Computed values

## hydroxylated hexagonal La2O3(0001) (10.0 OH/nm²), reaction O-H* + Ru(EtCp)2 → O-Ru(EtCp)* + EtCpH (Ru(EtCp)2 = bis(ethylcyclopentadienyl)ruthenium) at a full inhibitor layer of aniline (bound by aniline + OH* → C6H6N* + H2O; 3.3 per nm²), less one molecule per cell,, 10 Pa gas pressure, 1.20 nm² cell
transition-state theory on rev-vdW-DF2//r2SCAN+rVV10 results
remark: not checked against measurements; the slab has a lower form; the surface has many forms, and lower ones may exist; with estimated vibrations
Arrhenius activation energy of the reaction from the adsorbed state (250 °C): 2.63 eV
log10 of the rate constant of the reaction from the adsorbed state in s⁻¹ (250 °C): -12.5
log10 of the reaction probability per collision (250 °C): -24.2

## disordered RuO2 layer on Ru(0001), with 3.8 OH per nm² (a model of ruthenium's native oxide), reaction O-H* + MoO2Br2 → O-MoOBr2(OH)*, 1.57 nm² cell, gas at 10 Pa
transition-state theory on r2SCAN+rVV10 results
remark: this method missed its lab check on sticking probabilities; a structure isn't fully relaxed; includes a change of the surface's moments; one patch of a glass that a learned potential made; other bonds change too; the adsorbed molecule has a nearly broken bond; with estimated vibrations
log10 of the prefactor of the reaction from the adsorbed state in s⁻¹ (250 °C): 13.6
log10 of the rate constant of the reaction from the adsorbed state in s⁻¹ (250 °C): 1.6